crystal  symmetry  system  theory  HSE06 hole effective mass along the lightest direction [m0]  maximum effective mass of holes over all directions with the HSE06 hybrid functional [m0]  assured hole density-of-states effective mass (HSE06) [m0]  HSE06 hole complexity factor  assured HSE06 complexity factor for holes  min[E_VB1(k) − E_VB2(k)] for the top two valence bands near the VBM (HSE06) [eV]
Mg₂InPSe₂  P6₃mc, hexagonal  carriers: holes  HSE06  0.59  8.89  2.75  2.3  2.3  0.01